(cyclopentadienyl)tris(dimethylamido)hafnium adsorbed on a full inhibitor layer of (dimethylamino)trimethylsilane (bound by SiMe3(NMe2) + H* → SiC3H9* + C2H7N; 2.8 per nm²), less one molecule per cell, on amorphous SiO₂ with 4.1×10¹⁴ OH/cm² (1.45 nm² supercell) was studied in transition-state theory on rev-vdW-DF2//r2SCAN+rVV10 (remark: not checked against measurements; one patch of a glass that a learned potential made; the slab has a lower form; with estimated vibrations), where its base-10 logarithm of the rate constant for desorption of the intact molecule in s⁻¹ at 150 °C equals 12.2.